Computed values

crystal	space group	system	functional	remark	result
wurtzite GaN	P63mc	Pd on Ga's site	HSE06	-	zero-phonon energy for hole capture at a centre of charge -1 2.06 eV; lattice reorganization energy λ (h⁺ capture, initial q = -1) 0.54 eV; mean phonon energy ħω for hole capture at q = -1 59 meV; lower bound to the Huang-Rhys S factor for hole capture at a centre in charge state -1 9.1; classical hole capture barrier (q = -1) 1.08 eV; PL peak position for radiative hole capture by the -1 charge state 1.52 eV
amorphous InGaZnO4 of low density (5.53 g/cm³)	-	In atom (neighbours O at 2.08, 2.15, 2.17, 2.22, 2.31 and 2.32 Å; nearest metal Zn at 3.23 Å; 2.85 Å from the defect) at interstitial H (charge +1; as a hydroxyl; nearest metals Zn at 2.6 Å, In at 2.7 Å, In at 2.8 Å, Ga at 3.2 Å and Ga at 3.2 Å)	r²SCAN	such values missed their lab check, which had only other elements; a learned potential made the glass; includes a lasting rearrangement of the glass	¹¹⁵In quadrupolar coupling constant C_Q -244 MHz; asymmetry parameter η of the electric field gradient tensor 0.85